We ran HSE on the scandium gallium germanide Sc4Ga3Ge [No. 25] and found that its electronic density of states near the Fermi level (within about 0.4 eV) is 0.544 states/eV per atom.
When the (100) surface of zircon-type holmium vanadate (7.1 Å film) is calculated with GGA-PBEsol, the ionization potential (IP) is 6.4 eV.
We ran r²SCAN on Ti2Ru4Ni2Al3Si [No. 107] and found that its ΔE_f is -0.7 eV/atom.
We ran HSE on the yttrium antimonide Y5Sb3 [No. 193] and found that its electronic density of states near the Fermi level (within about 0.4 eV) is 0.619 states/eV per atom.
When the lanthanum platinum arsenide LaPtAs [No. 194] is calculated with AM05, the electronic density of states near the Fermi level (within about 0.4 eV) is 0.369 states/eV per atom.
When Bi substituting for Al (next to 10 Al and 2 Mo) in MoAl5 [R-3c] (10% Bi) is calculated with HSE, the electronic density of states near the Fermi level (within about 0.4 eV) is 0.341 states/eV per atom.
We ran MACE-MPA-0 (machine-learned potential) on a Mn-on-Ti substitution (Mn_{Ti}) (14-fold site) in intermetallic Ti5Ni3 [No. 123] (1 in 20) and found that its substitution energy E_sub is 0.6 eV.
When a neutral Hf vacancy in Hf2TiNi4Ge4 [Immm] (33-atom cell) is calculated with vdW-DF3-opt2, the electronic density of states near the Fermi level (within about 0.4 eV) is 0.560 states/eV per atom.
We ran r²SCAN on the (11-20) surface of Hf4GeC2Bi [No. 187] (5.0 Å film) and found that its vacuum work function is 3.7 eV.
When the (001) surface of TiGeO4 [No. 14] (9.8 Å film) is calculated with PBEsol+U, the calculated band gap is 2.4 eV.
When TiV2Ir [Ama2] is calculated with GGA-PBEsol, the ΔE_f is -0.5 eV/atom.
We ran PET-OMat-S (machine-learned potential) on the (100) surface of BaAgInP2 [C2/m] (12.9 Å film) and found that its surface formation energy is 0.3 J/m^2.
When a B-on-C substitution (B_{C}) in vanadium silver gallium carbide V4AgGaC2 [No. 187] (1 in 8) is calculated with HSE, the electronic density of states near the Fermi level (within about 0.4 eV) is 0.406 states/eV per atom.
When an ultrathin sheet of vanadium cadmium chloride V2CdCl6 [No. 12] (1 layer) is calculated with HSE (remark: not the ground state), the ionization potential (IP) is 6.5 eV.
When Sr2TaNbO6 [P4/mmm] is calculated with LDA, the electronic density of states near the Fermi level (within about 0.4 eV) is 0.225 states/eV per atom.
When intermetallic CrIr3 [No. 221] is calculated with OFR2, the largest local spin magnetic moment μ_spin is 1.889 Bohr magnetons.
We ran GGA-PBEsol on a neutral Al vacancy (V_{Al}) in intermetallic Sr5Ga2Al3Sn [No. 187] (33-atom cell) and found that its electronic density of states near the Fermi level (within about 0.4 eV) is 0.401 states/eV per atom.
When intermetallic CaAuGa [No. 12] is calculated with PET-MAD-S 1.6 (machine-learned potential), the Hill shear modulus is 24.80 GPa, the E_Hill is 66.10 GPa, the Poisson's ratio (Hill) is 0.333, the polycrystalline longitudinal sound velocity is 3.534 km s⁻¹, the v_t (polycrystal) is 1.770 km s⁻¹ and the Debye temperature Θ_D from the average sound velocity is 212.8 K.
We ran GGA-PBEsol on intermetallic MnWIr6 [No. 187] (remark: not the ground state) and found that its E_mix (ref. WIr3 and MnIr3, both P63/mmc) is 4.878 meV per atom, its Poisson's ratio (Hill) is 0.275, its polycrystalline longitudinal sound velocity is 5.366 km s⁻¹, its v_t (polycrystal) is 2.990 km s⁻¹ and its Debye temperature Θ_D from the average sound velocity is 412.1 K.
When intermetallic AgCuIn2Bi2 [No. 22] is calculated with GGA-PBEsol, the electronic density of states near the Fermi level (within about 0.2 eV) is 0.381 states/eV per atom.
When a (11-20) slab of gadolinium platinum phosphide GdPtP (about 10 Å thick) is calculated with r²SCAN, the electronic density of states near the Fermi level (within about 0.2 eV) is 0.270 states/eV per atom, the degree of spin polarisation around E_F is 10.79 % and the largest local spin magnetic moment μ_spin is 7.108 Bohr magnetons.
When the (010) surface of Ga6P5Sb [No. 8] (5.9 Å film) is calculated with GGA-PBEsol, the surface formation energy is 0.9 J/m^2.
We ran r²SCAN+rVV10 on the (001) surface of intermetallic FeZn2 [No. 63] (8.4 Å film) (remark: doubtful: it includes the strain energy of another functional's geometry) and found that its surface formation energy is 1.6 J/m^2.
We ran LDA on a Fe-on-Pd substitution (Fe_{Pd}) in B2 PdAl (1 in 16) and found that its electronic density of states near the Fermi level (within about 0.4 eV) is 0.378 states/eV per atom, its total magnetic moment per cell is 0.002 Bohr magnetons and its largest local spin magnetic moment μ_spin is 0.001 Bohr magnetons.